Calculated properties

SiH$_{3}$N(CH$_{3}$)$_{2}$* → SiH$_{2}$N(CH$_{3}$)$_{2}$* + H* on Br-precovered, Si-terminated tetragonal WSi$_{2}$(112) (6.4 Br/nm²), periodic surface cell of 1.24 square nanometres by optB88-vdW//rev-vdW-DF2 (remark: the same calculation in rev-vdW-DF2 missed its lab check on clean surfaces' barriers; the layer has a lower arrangement that the search missed; the surface itself rearranges; the layer rearranges into a higher form than its reference, and a lower one may exist; DFT didn't follow the whole path) => energy of the transition state relative to the gas-phase reactant 0.62 eV
the reaction Al(C2H5)3* → Al(C2H5)2* + C2H5* on Al/Ni-terminated NiAl(110) precovered with 1.2 iPr-amd per nm², 1.64 nm² cell, iPr-amd: N,N'-diisopropylacetamidinate by rev-vdW-DF2 (remark: this method missed its lab check on clean surfaces' barriers; an earlier saddle may be higher) => energy of the transition state relative to the gas-phase reactant -0.34 eV
reaction MoH2(EtCp)2* → MoH2(cyclo[C(CH2CH2)CHCHCHCH])(EtCp)* + H* on Mo(110) precovered with 9.1 NH per nm², periodic surface cell of 1.75 square nanometres by RPBE//rev-vdW-DF2 (remark: the layer has a lower arrangement that the search missed; the program warned about an electronic state; the layer rearranges into a higher form than its reference, and a lower one may exist) => energy of the transition state relative to the gas-phase reactant 2.51 eV, energy of the transition state less that on the clean surface, both relative to the gas 3.66 eV
elementary step SiHCl$_{3}$* → SiCl$_{3}$* + H* on the Pt-precovered (17.7 per nm²) Si-terminated PtSi(011) surface, axes b < a < c, periodic surface cell of 1.58 square nanometres by RPBE//rev-vdW-DF2 (remark: the saddle is mainly another motion than the bond's breaking) => energy of the transition state relative to the gas-phase reactant 0.34 eV
N$_{2}$H$_{4}$* → NH$_{2}$NH* + H* on Ir(211) precovered with 1.6 hfac nm⁻², 1.82 nm² cell, hfac: hexafluoroacetylacetonate by optB88-vdW//rev-vdW-DF2 (remark: the same calculation in rev-vdW-DF2 missed its lab check on clean surfaces' barriers; any barrier to entering the layer is left out) => energy of the transition state relative to the gas-phase reactant -1.62 eV
CH$_{3}$CH$_{2}$I(ads) → CH$_{3}$CHI(ads) + H(ads) on Rh(111) at a Cl precoverage of 6.0 nm⁻², periodic surface cell of 1.01 square nanometres by rev-vdW-DF2 (remark: this method missed its lab check on clean surfaces' barriers; any barrier to entering the layer is left out) => energy of the transition state relative to the gas-phase reactant -0.05 eV
decomposition of surface-bound HCOOH to surface-bound COOH and H on Ru(10-15) with 8.9 coadsorbed CO per nm², periodic surface cell of 1.35 square nanometres by optB88-vdW//rev-vdW-DF2 (remark: the same calculation in rev-vdW-DF2 missed its lab check on clean surfaces' barriers; the barrier may be too high, as the path starts above the reactants' lowest state; the layer rearranges into a higher form than its reference, and a lower one may exist; the search may have missed a lower arrangement of the layer; any barrier to entering the layer is left out) => energy of the transition state relative to the gas-phase reactant -0.26 eV
reaction Ni(iPr-amd)2* → Ni(iPr-amd)* + iPr-amd* on Ni/Si-terminated NiSi(111) precovered with 2.6 Si per nm², 1.54 nm² cell, iPr-amd: N,N'-diisopropylacetamidinate by rev-vdW-DF2 (remark: this method missed its lab check on clean surfaces' barriers; the path may rise further; only an estimate, as no saddle converged) => energy of the transition state relative to the gas-phase reactant -1.78 eV